Computed values

Calculations on a vacant O site complexed with a vacant O site (Va$_\text{O}$–Va$_\text{O}$) in m-zirconium dioxide (charge +1, spin 1/2, on the O site with 4 Zr at a mean 2.21 Å and the O site with 3 Zr at a mean 2.09 Å, about C1 symmetry, nucleus: O with 3 Zr at 2.06 to 2.12 Å, 3.63 Å from the atom with the most spin) with HSE06 hybrid DFT yield a PAW-sphere p spin population of the atom of 0.012 electrons.
With HSE06 hybrid DFT, we obtain for Mo incorporated on the Hf sublattice (Mo$_\text{Hf}$) in monoclinic hafnia (charge -2, spin 1, about C1 symmetry, nucleus: O with 2 Hf at 1.98 to 2.07 Å and 1 Mo at 2.17 Å, 2.17 Å from the atom with the most spin) (remark: this charge is never the stable one) a PAW-sphere p spin population of the atom of 0.003 electrons.